At the r2SCAN meta-GGA level, glassy Co₆₁Fe₂₃P₁₆ (remark: a learned potential made the glass) shows a mass per unit volume of 7.96 g/cc.

According to r2SCAN meta-GGA, amorphous Si50Al37Ca13 oxynitride with 10% N (remark: a learned potential made the glass) has a static relative permittivity of 7.565.

At the r2SCAN+rVV10 level, amorphous As13Se87 (remark: a learned potential made the glass) shows a ⟨Z*⟩ of As of 1.61 e and a ⟨Z*⟩ of Se of -0.24 e.

At the r2SCAN+rVV10 level, 20.3PbO-5.2Bi₂O₃-4.9Al₂O₃-69.6SiO₂ glass (mol%) (remark: a learned potential made the glass; this method failed its lab check; its conductivities tend to be low) shows a κAF at 300 K of 0.617 W m-1 K-1 and a thermal diffusivity (300 K) of 0.342 mm²/s.

According to r2SCAN+rVV10, Si₈B₃₅C₅₇ glass (at.%, density 2.946 g/cm³) (remark: a learned potential made the glass; the glass is under strong stress) has a ⟨Z*⟩ of B of 1.17 e, a ⟨Z*⟩ of C of -1.11 e and a ⟨Z*⟩ of Si of 2.78 e.

At the r2SCAN+rVV10 level, Ge₂₈Si₁₇Te₂₉Se₂₆ glass (remark: a learned potential made the glass) shows a mass per unit volume of 4.53 g/cc.

At the r2SCAN+rVV10 level, Ag₁₅Sb₂₁Te₅₆Se₈ glass (remark: a learned potential made the glass) shows a harmonic cV at 100 K of 0.177 kJ/(kg K), a harmonic cV at 150 K of 0.193 kJ/(kg K), a harmonic cV at 200 K of 0.200 kJ/(kg K), a harmonic cV at 250 K of 0.203 kJ/(kg K), a harmonic cV at 300 K of 0.204 kJ/(kg K) and a harmonic cV at 400 K of 0.206 kJ/(kg K).

According to r2SCAN+rVV10, amorphous As32Ge18Se31S19 (remark: a learned potential made the glass; this method failed its lab check; its conductivities tend to be low) has an Allen-Feldman thermal conductivity at 600 K of 0.162 W m-1 K-1.